DFT results

* NaInCr₂O₈·2H₂O (C2/m): r²SCAN mass density 3.30 g/cm^3, ΔE vs. competing phases -17 meV per atom, cohesive energy Ec 4.29 eV/atom
* Y₂AgAu (Fm3̄m): r²SCAN mass density 8.59 g/cm^3, ΔE vs. competing phases 13 meV per atom, cohesive energy Ec 4.26 eV/atom, density of states at the Fermi level 0.55 per eV per atom
* Ni2MnF6 (P-421m): r2SCAN+U mass density 4.47 g/cm^3, ΔE vs. competing phases 5 meV per atom
* KMnVO₄ (R3c): r2SCAN+U mass density 2.83 g/cm^3
* AgNbSe₂ (P6₃mc): r²SCAN mass density 7.17 g/cm^3, cohesive energy Ec 4.25 eV/atom, density of states at the Fermi level 0.07 per eV per atom
* Cs₂HgSn₂ (P4̄2m): r²SCAN mass density 3.87 g/cm^3, ΔE vs. competing phases 210 meV per atom, cohesive energy Ec 1.82 eV/atom, density of states at the Fermi level 0.24 per eV per atom
* L21 Rh₂FeSn: r²SCAN mass density 10.52 g/cm^3, ΔE vs. competing phases 53 meV per atom, cohesive energy Ec 5.03 eV/atom, density of states at the Fermi level 0.52 per eV per atom
* MnAl₂ (I4/mmm): r²SCAN mass density 4.19 g/cm^3, density of states at the Fermi level 0.352 per eV per atom
* Mn2NiPd7 (Cmmm): GGA-PBE mass density 10.32 g/cm^3, ΔE vs. competing phases 18 meV per atom, cohesive energy Ec 4.01 eV/atom, density of states at the Fermi level 0.84 per eV per atom
* K₆AsI₃ (P3̄m1): GGA-PBE mass density 2.28 g/cm^3, ΔE vs. competing phases 55 meV per atom, cohesive energy Ec 2.19 eV/atom
* MgInAlTe4 (I-4): r2SCAN+rVV10 mass density 4.80 g/cm^3, ΔE vs. competing phases 9 meV per atom, cohesive energy Ec 3.24 eV/atom
* L21 Co₂TaAl: r²SCAN mass density 10.42 g/cm^3, ΔE vs. competing phases -102 meV per atom, cohesive energy Ec 5.75 eV/atom, density of states at the Fermi level 0.19 per eV per atom
* KMg₂Sb₂ (P3̄m1), spin-restricted: r²SCAN mass density 3.34 g/cm^3, cohesive energy Ec 2.39 eV/atom, density of states at the Fermi level 0.76 per eV per atom
* Ba(OH)₂·H₂O (Pmc2₁): r²SCAN mass density 3.70 g/cm^3, ΔE vs. competing phases -4 meV per atom, cohesive energy Ec 4.11 eV/atom; vs measured: Ba(OH)2(H2O) (phase not stated): density 3.743 g/cm³ (298 K)
* SnS₂ (stannic sulfide) (Fd3̄m): r²SCAN mass density 4.27 g/cm^3, cohesive energy Ec 3.54 eV/atom; vs measured: SnS2 (P-3m1): cohesive energy 3.49 eV per atom (heats of formation); SnS2 (hexagonal, P-3m1): density 4.5 g/cm³
* CsFeI₃ (P6₃/mmc): r2SCAN+rVV10 mass density 4.99 g/cm^3, ΔE vs. competing phases 13 meV per atom, cohesive energy Ec 2.94 eV/atom